DFT results

[transition-state theory on optB88-vdW//r²SCAN+rVV10] pristine Mo(110), reaction Mo(NMe2)4 → Mo(NMe2)3* + NMe2* (Mo(NMe2)4 = tetrakis(dimethylamido)molybdenum) at a full inhibitor layer of aniline (bound by aniline → C6H6N* + ½ H2; 2.6 per nm²), less one molecule per cell,, 1.54 nm² periodic slab, gas held at 10 Pa (remark: not checked against measurements; an unconfirmed saddle; its electronic state is in doubt; with estimated vibrations): log10 of the first-order rate constant for reaction of the adsorbed species, in s⁻¹, at 250 °C = -2.6
[r²SCAN with HSE06 band edges] rhombohedral barium titanate, strontium dopant on a titanium site (SrTi), Δμi = 0 for all elements, relative to the elemental phases (remark: not checked against measurements): defect formation energy E^f for a mid-gap Fermi level = 5.04 eV, defect charge state q (EF at midgap) = -2 e
[r²SCAN with HSE06 band edges] ordered Hf0.5Zr0.5O2 [P-1], nitrogen dopant on an oxygen site (NO), chemically ordered alloy, 2i lattice site, neighbour shell of 1 Hf, 2 Zr and 1 O with mean radius 2.20 Å (remark: a further charge may be stable; this method missed its lab check): highest stable charge state = 5 e, lowest thermodynamically stable charge state = -1 e
[harmonic transition-state theory on rev-vdW-DF2] the reaction Ti(C2H5)Br3* → Ti(C2H4)Br3* + H* on Al-terminated Al3Ti(110) (remark: this method missed its lab check on barriers): log10 kf(200 °C) in s⁻¹ = -1.3, log10 kf(300 °C) in s⁻¹ = 1.1, log10 kf(400 °C) in s⁻¹ = 2.8, log10 of the site-normalized backward rate constant in s⁻¹ at unit coverages, 300 °C = 3.6
[LAK on r²SCAN geometries] low-density amorphous structure of InGaZnO4 at 5.53 grams per cubic centimetre, In atom (bonded to 4 O; to 5 O without the defect; 2.50 Å from the defect) at an O vacancy (charge +2; the missing O was bonded to 2 In and 1 Ga; nearest metals In at 2.1 Å, In at 2.5 Å, Ga at 2.6 Å, Ga at 3.2 Å and Zn at 3.6 Å) (remark: such values missed their lab check, which had only other elements; a learned potential made the glass; includes a lasting rearrangement of the glass): C_Q(¹¹⁵In) = 306 MHz
[r²SCAN ΔSCF on r²SCAN+rVV10 geometries] bare Ta(110) surface, surface Ta atom (bonded to 10 Ta, and to S of the adsorbate; level with the adsorbate-free surface's top heavy atom; one of 3 alike) beside reacted EtSH (split into C2H5S (on Ta) and H (on Ta)), θ = 0.81 nm⁻² (remark: its lab check passed, but had no case like this; other products may be lower): tantalum 4f7/2 electron binding energy below the Fermi level after calibration against a single experimental peak = 21.97 eV, Ta 4f7/2 core-level shift with respect to the substrate line = 0.41 eV, initial-state contribution to the Ta 4f7/2 core-level shift relative to the substrate peak = 0.46 eV, final-state component of the Ta 4f7/2 CLS (referenced to the substrate line) = -0.05 eV
[CCSD(T)//ωB97X-D3(BJ)] gas-phase dissociation GaMe2(GeH3) → GaMe2 + GeH3 (remark: not checked against measurements): bond dissociation energy at 0 K = 2.94 eV
[r²SCAN+rVV10] Ta(NtBu)(NEt2)3 adsorbed on bare Ir(111), coverage 0.63 per nm², intact: net charge of the adsorbed species by Bader partitioning = 0.29 e, ΔWF on adsorption = -1.98 eV
[DD-r²SCAN] gallium nitride (GaN), hydrogen–vacancy complex (H_i–Vac_N), net magnetization 0 μB (q = +2), 1 μB (q = +1) (remark: one charge is never the lowest (negative U); such values missed their lab check): structural relaxation energy of the q = +2 state from the atomic positions of the q = +1 state = 1.32 eV
[DD-PBE0 on HSE06 geometries] beta-silicon nitride, hydrogen–phosphorus complex (H_i–P_Si), charge +1, spin 1/2, about C1 symmetry, nucleus: P with 4 N at 1.65 to 1.66 Å, part of the defect, 3.11 Å from the atom with the most spin (remark: this charge is never the stable one): ∫(ρ↑ − ρ↓) dV over the atom's Voronoi cell = 0.001 electrons
[r²SCAN+rVV10//rev-vdW-DF2] reaction Mo((CH3)3CN)2(N(CH3)2)(NH3)* → Mo((CH3)3CN)2(NH3)* + N(CH3)2* on Mo/N-terminated β-Mo2N(001) (remark: the same calculation in rev-vdW-DF2 missed its lab check; the program warned about an electronic state; the barrier may be too low, as DFT didn't follow the whole path): activation barrier relative to the adsorbed reactant = 0.97 eV
[r²SCAN+rVV10 with PBEsol's Born charges and ε∞] anatase-phase TiO2 with 1 Ca substituted for Ti and 2 H inserted interstitially in a cell of 16 formula units, most stable of the configurations tested, unstressed C2 structure, axes as in ideal anatase with a ≤ b, single-domain constant-strain values at 0 K (remark: this method missed its lab check): average static dielectric constant = 42.8, total (electronic + ionic) dielectric constant along a = 50.4, εb(0) = 50.4, static k value in the c direction = 27.6
[r²SCAN+rVV10] a shorted capacitor of wurtzite Al0.67Sc0.33N (0001) between Ti-ended TiN(111) electrodes, 8 cation planes thick, ordered alloy with zigzag chains of the rarer cation, rock-salt TiN strained to fit the film, single domain, with 1/3 N added for each outermost cation at its top interface, polarized toward the top interface, at the interface that the polarization points away from (remark: not checked against measurements; the electrode is strained by up to 5.6%): areal density of Sc(film)–Ti(electrode) contacts = 14.5 per nm², minimum Sc(film)–Ti(electrode) interatomic distance d_min = 2.69 Å, average Sc(film)–Ti(electrode) contact distance = 3.17 Å
[HISS] germanium (Ge), titanium interstitial defect (Ti_i), net magnetization 2 μB (q = +2), 3 μB (q = +1) (remark: such barriers missed their lab check, and real ones can be far lower): Marcus barrier for electron capture in charge state +2 = 2.13 eV, Marcus barrier for hole capture in charge state +1 = 0.36 eV
[HSE06 hybrid DFT] 3C-silicon carbide, hydrogen interstitial defect (H_i), minimum-energy configuration at every charge state (remark: not checked against measurements): ΔE_form at ε_vol = -1.5% (hydrostatic), q = -1, EF at VBM = 54 meV, ΔE_form at ε_vol = +1.5% (hydrostatic), q = -1, EF at VBM = -53 meV, E_f(ε) − E_f(0) for charge state q = -1 with EF at the VBM, biaxial strain ε = -2% in the (001) plane, most favorable orientation = 15 meV, E_f(ε) − E_f(0) for charge state q = -1 with EF at the VBM, biaxial strain ε = +2% in the (001) plane, most favorable orientation = -240 meV, E_form(ε = -1%) − E_form(ε = 0), uniaxial σ ∥ [110], q = -1, EF = EV, lowest-energy orientation = -46 meV, E_form(ε = +1%) − E_form(ε = 0), uniaxial σ ∥ [110], q = -1, EF = EV, lowest-energy orientation = -67 meV
[harmonic transition-state theory on optB88-vdW//rev-vdW-DF2] reaction Ru(chd)(CO)3* → Ru(cyclo[CH2CHCHCHCHCH])(CO)3* + H* on Ru(0001) precovered with 10.1 H per nm², 1.59 nm² cell, chd: 1,3-cyclohexadiene (remark: the same calculation in rev-vdW-DF2 missed its lab check on clean surfaces' barriers; the search may have missed a lower arrangement of the layer; may be too fast, as any rise to the separated fragments isn't counted): log10 kf(200 °C) in s⁻¹ = 6.2, log10 kf(300 °C) in s⁻¹ = 7.7, log10 kf(400 °C) in s⁻¹ = 8.7, base-10 logarithm of the reaction probability per incident gas molecule at 300 °C, if not blocked by the layer = 0.0
[r²SCAN on r²SCAN+rVV10 geometries] SiBCN glass (H atomic fraction 8%, model stoichiometry Si28B24N54C8H10), reaction B-N + HF → B-F + H-N of one molecule with one B-N bond, attack on B bonded to 2 N and 1 C at one representative 1.51 Å bond, displacing N bonded to 1 B and 2 Si at 124° and 140° to the breaking bond (remark: not checked against measurements; the glass is a bond-switching model; this glass's gap and easiest reactions may be those of defects): insertion energy of the intact molecule from the gas phase to a site beside the bond in the empty glass = 0.42 eV
[BEEF-vdW on rescaled rev-vdW-DF2 geometries] Al/Co-terminated CoAl(110) with one Co atom 2.1 Å below the surface replaced by Mo (remark: the same calculation in rev-vdW-DF2 missed its lab check on pure metals): Mo-for-Co substitutional energy E_subst (reference states: pure solid Mo, pure ferromagnetic solid Co) = 1.74 eV, seg. energy (ref. like site at depth 4.1 Å, negative favors this site) = -0.54 eV
[LAK on r²SCAN geometries] In2O3 in the amorphous state, O atom (bonded to 4 In; 2.60 Å from the defect) at an O vacancy holding two H (charge 0; as two H on metals; the missing O was bonded to 4 In; nearest metals In at 1.8 Å, In at 2.4 Å, In at 2.5 Å, In at 3.1 Å and In at 3.7 Å) (remark: such values missed their lab check; a learned potential made the glass): ¹⁷O C_Q = -1.94 MHz
[transition-state theory on optB88-vdW//r²SCAN+rVV10] amorphous MoO3 with 4.1 OH per nm² (a model of molybdenum's native oxide), reaction Hf(NO3)4 → Hf(NO3)3* + NO3*, 1.46 nm² cell, gas at 10 Pa (remark: r2SCAN+rVV10 missed its lab check on sticking probabilities; a higher saddle may lie on the way; an unconfirmed saddle; an upper limit; one patch of a glass that a learned potential made; other bonds change too; the product can fall back, so it assumes a further step that takes 1 s; with estimated vibrations): log10 of the net rate per site in s⁻¹ at 150 °C, ignoring competing reactions = -15.0, log10 of the net rate per site in s⁻¹ at 250 °C, ignoring competing reactions = -14.9, log10 of the net rate per site in s⁻¹ at 350 °C, ignoring competing reactions = -14.9, log10 of the net rate per site in s⁻¹ at 450 °C, ignoring competing reactions = -14.8
[r²SCAN+rVV10] amorphous SiO2 with 4.1 × 10¹⁴ Si-CH3 groups/cm², etch step (*O)2Si(CH3)2 + HF(g) + H2O(g) → (*O)2SiF(CH3) + CH4(g) + H2O(g) (HF replacing CH3, with H2O as the proton's relay), cleavage of the 1.85 Å bond of the Si initially coordinated by O at 1.64 and 1.65 Å and C at 1.84 and 1.85 Å, cell area 1.45 nm² (remark: one patch of a glass that a learned potential made; one site of one small amorphous model; charges from the smooth valence density): QTAIM charge of the reacting Si atom in the transition state = 3.06 e, QTAIM charge of the reacting C atom in the transition state = -0.76 e, QTAIM charge of the reacting F atom in the transition state = -0.86 e, QTAIM charge of the reacting O atom in the transition state = -1.26 e
[rev-vdW-DF2] SiH2(a) → SiH(a) + H(a) on the Si-terminated (111) face of TiSi2, Strukturbericht C54 (remark: not checked against measurements): surface reaction energy ΔE, each adsorbate in its own cell = -0.11 eV
[rev-vdW-DF2 on r²SCAN+rVV10 geometries] SiOCN glass (H atomic fraction 11%, model stoichiometry Si40O40N18C10H14), one HCl molecule, at one cell's bottleneck, in a ring of 9 Si, 2 C, 4 N and 3 O atoms, centred 1.8 Å from the nearest atom of the undisturbed glass, closest contact H to H 1.91 Å (remark: not checked against measurements; the glass is a bond-switching model; for the intact gas, which may also react with the glass): bottleneck energy of the easiest permeation path through the glass, relative to the permeant in vacuum = 1.15 eV, ETS − E_min for diffusion (TS: highest point of the easiest path through the glass, min: lowest-energy site) = 1.71 eV
[ωB97M-V/SMD//B3LYP-D4 with no outer waters] aqueous [La(OH)3(H2O)4], roughly pentagonal bipyramidal, singlet: lowest La–OH Wiberg bond index = 0.31, La–OH Wiberg bond order (highest value) = 0.66, smallest Wiberg bond order among the La–OH2 bonds = 0.14, largest La–water Wiberg bond order = 0.22
[PBE0-D3(BJ)/SMD//B3LYP-D4] aqueous reaction H2O + Si(OH)3(OSi(OH)(OSi(OH)3)2) → Si(OH)4 + Si(OH)3(OSi(OH)2(OSi(OH)3)), undissociated solutes at 1 mol L⁻¹ in pure water, no explicit solvent molecules (remark: checked against only a few measurements): ΔG_rxn at 25 °C = 20.3 kJ mol⁻¹
[HSE06 hybrid DFT] F_O defect in a-In-Ga-O (In/Ga = 1/1), O site, d(Ga–O) = 1.85, 1.88, 2.04 Å in the defect-free cell, EF = E_CBM, chemical potentials from ½F2 and ½O2 (remark: a learned potential made the glass; not checked against measurements; one site in one model): formation energy in charge state -1 = 2.04 eV
[rev-vdW-DF2] reaction CH2OH(a) → CHOH(a) + H(a) on Al-terminated γ-TiAl(110) (remark: this method missed its lab check): activation barrier relative to the adsorbed reactant = 0.89 eV
[ωB97X-D3(BJ)] gaseous Ga(O2CH), name: (formato)gallium: zero-point energy correction = 0.622 eV, smallest harmonic wavenumber = 136 cm-1, highest normal-mode frequency (harmonic) = 3054 cm-1
[LAK on r²SCAN geometries] amorphous In-Ga-Zn-O (In:Ga:Zn = 2:1:2), O atom (bonded to 3 In and 1 Zn; 3.19 Å from the defect) at an O vacancy holding two H (charge 0; as two H on metals; the missing O was bonded to 1 In, 1 Ga and 2 Zn; nearest metals Zn at 2.0 Å, Zn at 2.0 Å, Ga at 2.5 Å, In at 2.8 Å and Zn at 3.1 Å) (remark: such values missed their lab check; a learned potential made the glass; includes a lasting rearrangement of the glass; the sign means little, as η is near 1): ¹⁷O C_Q = -3.32 MHz
[LAK + defect scattering theory] copper (Cu) [Fm-3m], substitutional phosphorus dopant (PCu): residual resistivity per atomic percent in the dilute limit = 7.21 μΩ cm per at.%
[HSE06 (partly with r²SCAN force constants) + T-matrix and Boltzmann transport] wurtzite AlN [P63mc], Au on Al's site, charge -2, no free-carrier scattering, 1e20 defects/cm³ (remark: the same calculation in r2SCAN missed its lab check on dopants that give free carriers; the defect's scattering is probably a little low; from a small supercell, whose images affect the defect strongly): mode-averaged phonon-defect scattering rate at 2 THz with only the interatomic force constants (IFCs) perturbed = 0.82 ns⁻¹, mode-averaged phonon-defect scattering rate at 3 THz with only the interatomic force constants (IFCs) perturbed = 250 ns⁻¹, mode-averaged phonon-defect scattering rate at 4 THz with only the interatomic force constants (IFCs) perturbed = 23 ns⁻¹, mode-averaged phonon-defect scattering rate at 6 THz with only the interatomic force constants (IFCs) perturbed = 84 ns⁻¹, mode-averaged phonon-defect scattering rate at 8 THz with only the interatomic force constants (IFCs) perturbed = 150 ns⁻¹, mode-averaged phonon-defect scattering rate at 12 THz with only the interatomic force constants (IFCs) perturbed = 150 ns⁻¹
[r²SCAN+rVV10 on r²SCAN geometries] amorphous SiO2 with one added Be atom, charge q = 0, average of all cells (remark: not checked against measurements; a learned potential made the glass; an electronic state is unsure; a lower path may be missing): overall barrier to travel 10 Å from the most stable position = 3.85 eV